interstitial H in amorphous In-Ga-Zn oxide (In:Ga:Zn = 4:2:3), 168-atom sample no. 1
functional: DD-PBE0
remark: a learned potential made the glass; the activation energy is too high, to judge by measurements; the highest saddle's energy is only estimated
percolation barrier for migration, referenced to the deepest site, charge +1: 1.62 eV

interstitial H in amorphous In-Ga-Sn oxide (In:Ga:Sn = 4:1:1), 155-atom sample no. 1
functional: HISS
remark: a learned potential made the glass; the activation energy is too high, to judge by measurements
percolation barrier for migration, referenced to the deepest site, charge +1: 1.53 eV

H_i in a-In-Ga-O (In:Ga = 1:5), 180-atom sample no. 1
functional: HSE06 (relaxed in HSE06)
remark: a learned potential made the glass; the activation energy is too high, to judge by measurements
percolation barrier for migration, referenced to the deepest site, charge +1: 1.44 eV

an O vacancy in amorphous In-Ga-Zn oxide (In:Ga:Zn = 1:3:2), mean over samples
functional: HSE06
remark: a learned potential made the glass; not checked against measurements
percolation barrier for migration, referenced to the deepest site, charge +2: 1.61 eV

amorphous Ga₂O₃ containing an H_i defect, 180-atom sample no. 2
functional: HSE06 (relaxed in HSE06)
remark: a learned potential made the glass; the activation energy is too high, to judge by measurements
percolation barrier for migration, referenced to the deepest site, charge +1: 1.22 eV

interstitial H in amorphous In-Ga-Zn oxide (In:Ga:Zn = 1:2:1), 171-atom sample no. 4
functional: DD-PBE0
remark: a learned potential made the glass; the activation energy is too high, to judge by measurements
percolation barrier for migration, referenced to the deepest site, charge +1: 1.47 eV

interstitial H in amorphous In-Ga-Zn oxide (In:Ga:Zn = 5:1:3), 168-atom sample no. 1
functional: HSE06 (relaxed in HSE06)
remark: a learned potential made the glass; the activation energy is too high, to judge by measurements
percolation barrier for migration, referenced to the deepest site, charge +1: 1.34 eV

oxygen vacancy in amorphous In–Ga–Zn–O (In:Ga:Zn = 3:1:2), 168-atom sample no. 1
functional: HSE06
remark: a learned potential made the glass; not checked against measurements; corrected for the glass's own relaxation
percolation barrier for migration, referenced to the deepest site, charge +2: 1.34 eV

V_O in amorphous In-Zn-O (In:Zn = 1:3 at. ratio), 153-atom sample no. 6
functional: r2SCAN
remark: a learned potential made the glass; not checked against measurements; corrected for the glass's own relaxation
percolation barrier for migration, referenced to the deepest site, charge +2: 1.52 eV

interstitial H in amorphous In-Ga-Zn oxide (In:Ga:Zn = 3:2:1), 174-atom sample no. 4
functional: HSE06
remark: a learned potential made the glass; the activation energy is too high, to judge by measurements
percolation barrier for migration, referenced to the deepest site, charge +1: 1.30 eV

H_i in a-In-Zn-O (In:Zn = 5:1), 174-atom sample no. 7
functional: HSE06
remark: a learned potential made the glass; the activation energy is too high, to judge by measurements
percolation barrier for migration, referenced to the deepest site, charge +1: 1.35 eV

an O vacancy in amorphous InGaZnO4 of low density (4.75 g/cm³), 168-atom sample no. 5
functional: HISS
remark: a learned potential made the glass; not checked against measurements; the highest saddle's energy is only estimated; corrected for the glass's own relaxation
percolation barrier for migration, referenced to the deepest site, charge +2: 1.63 eV